Compound  Space group  Case  Functional  Remark  Defect formation enthalpy ΔH_f [eV]
SrLaAgSe3  #63  neutral V_Se (5-fold site), 36-atom cell, from the pure elements  DFT (PBEsol)  -  3.19
Rh6SnSb  #225  neutral V_Rh, 32-atom cell, from the pure elements  optB88-vdW  doubtful: it includes the strain energy of another functional's geometry  0.90
ordered W0.5Mo1.5N  #115  neutral Mo_W, 24-atom cell, from the pure elements  mBEEF  doubtful: it includes the strain energy of another functional's geometry  -0.46
MgCu2O4  #74  neutral Mg_Cu (6-fold site), 28-atom cell, from the pure elements  DFT (PBEsol)  doubtful  -3.17
BaCuBi  #187  neutral V_Bi, 24-atom cell, from the pure elements  HSE06 hybrid DFT  doubtful: it includes the strain energy of another functional's geometry  3.44
VTiTaO6  #102  neutral Ti_V, 36-atom cell, from the pure elements  r2SCAN+D3(BJ)  -  -1.66
Nb5Ir7  #25  neutral V_Nb (site 3 of 3), 24-atom cell, Ir-rich  MS0  doubtful: it includes the strain energy of another functional's geometry  2.52
NbPtS3Se  Pm  neutral Pt vacancy, 24-atom cell, from the pure elements  PET-OMAD-S (machine-learned potential)  doubtful: it includes the strain energy of another functional's geometry  1.58
ZrS2I2  #12  neutral V_Zr, 30-atom cell, from the pure elements  rVV10  doubtful  6.33
SiAsS  -  neutral As_S in a sheet, 36-atom cell, from the pure elements  MACE-MPA-0 (machine-learned potential)  -  1.56
ordered CdSe0.5Te0.5  #6  neutral Cu_i, 24-atom cell, from the pure elements  PBEsol+D3(BJ)  doubtful: it includes the strain energy of another functional's geometry  1.58
Au4GeP10  #160  neutral V_Au (4-fold site), 30-atom cell, from the pure elements  DFT (PBEsol)  -  1.09
Ca2Pt7GaSi3  #119  neutral V_Pt (site 2 of 4), 26-atom cell, from the pure elements  r2SCAN+D3(BJ)-ATM+SOC  doubtful: it includes the strain energy of another functional's geometry  2.61
Ni3AuInBi  P3m1  neutral Ni vacancy (next to 2 Au, 3 Bi, 3 In and 6 Ni), 36-atom cell, from the pure elements  PET-OMat-S (machine-learned potential)  -  -0.49
ZrIrGa5  #123  neutral Ir_Ga (11-fold site), 28-atom cell, from the pure elements  PET-OMat-S (machine-learned potential)  -  0.26
GaAl5As6  #3  neutral V_As (next to 3 Al and 1 Ga), 24-atom cell, from the pure elements  PET-MAD-S 1.6+D3(BJ) (machine-learned potential)  -  4.13
ordered InP0.75As0.25  #156  neutral V_In (site 4 of 4), 32-atom cell, from the pure elements  r2SCAN meta-GGA  -  4.49
TaMo4CN4  #156  neutral V_Mo (site 4 of 4), 40-atom cell, from the pure elements  r2SCAN meta-GGA  -  3.16
La2InSi2  #127  neutral La_In, 30-atom cell, from the pure elements  optB86b-vdW  doubtful: it includes the strain energy of another functional's geometry  0.13
Y6BiP2Te3  #2  neutral V_Y (next to 1 Bi, 2 P and 3 Te), 36-atom cell, from the pure elements  PET-OMat-S (machine-learned potential)  -  2.43
MgRuO4  #30  neutral V_Mg, 24-atom cell, from the pure elements  DFT-LDA  doubtful: it includes the strain energy of another functional's geometry  7.02
YRuGa  #187  neutral Ga_Y, 36-atom cell, from the pure elements  MACE-MPA-0 (machine-learned potential)  -  1.14
Ti3AuC  #221  neutral Au_i, 40-atom cell, from the pure elements  DFT-LDA  doubtful: it includes the strain energy of another functional's geometry  2.24
Mo3ReS7Te  #6  neutral V_S (site 2 of 7), 24-atom cell, from the pure elements  rVV10  -  3.29